Simulation summary

| crystal | symmetry | method | shear modulus [GPa] | E-modulus [GPa] | measured |
|---|---|---|---|---|---|
| CaLa(O2)2F | Cm | DFT-r2SCAN | 52 | 134 | - |
| IrOs2O6 | P42/mnm | DFT-PBEsol | 99 | 267 | - |
| LiPdAg6 | Fm-3m | DFT-r2SCAN | 32 | 86 | - |
| Ca3GeTe4 | R3m | r2SCAN+rVV10 | 23 | 57 | - |
| tetragonal AlBeIr₄HfSc | No. 123 | DFT-PBEsol | 107 | 277 | - |
| Sc2Si4O11 | C2 | DFT-r2SCAN | 65 | 164 | - |
| rhombohedral Ti₅Sc₃N₈ | No. 166 | DFT-r2SCAN | 193 | 466 | - |
| Ca7Nb8O24 | Pm | DFT-r2SCAN | 86 | 222 | - |
| monoclinic WSiO₄ | No. 9 | r2SCAN+U | 97 | 253 | - |
| orthorhombic Co₂Si | No. 62 | DFT-r2SCAN | 117 | 302 | Young's modulus = 150 GPa |
| tetragonal RhLi₅N₄ | No. 83 | DFT-r2SCAN | 82 | 194 | - |
| tetragonal BeCO₃ | No. 91 | DFT-r2SCAN | 30 | 79 | - |
| tetragonal AlMnSi | No. 123 | r2SCAN+rVV10 | 155 | 367 | - |
| wurtzite MgTe | No. 186 | r2SCAN+rVV10 | 13 | 34 | - |
| monoclinic HgMg₂Te₃ | No. 9 | r2SCAN+rVV10 | 13 | 35 | - |
| Pa3Tc2RhSn3 | P-6 | DFT-r2SCAN | 30 | 85 | - |
| cubic SnTa₃ | No. 223 | DFT-r2SCAN | 39 | 110 | - |
| Sr2Hf7O16 | R-3 | DFT-r2SCAN | 98 | 252 | - |
| tetragonal V₃Cu₂Pb₂AgO₁₂ | No. 88 | r2SCAN+U | 24 | 67 | - |
| YMg3Hf12C4N12 | R-3m | DFT-r2SCAN | 190 | 453 | - |
| rhombohedral PbCaSe₂ | No. 166 | r2SCAN+rVV10 | 32 | 80 | - |
| cubic Y₆Ca₂SbSe₇ | No. 225 | DFT-PBEsol | 45 | 111 | - |
| triclinic Bi₄As₄O₁₁S | No. 2 | r2SCAN+D4 | 24 | 57 | - |
| monoclinic Cu₃LiGe₂O₆ | No. 12 | DFT-r2SCAN | 69 | 180 | - |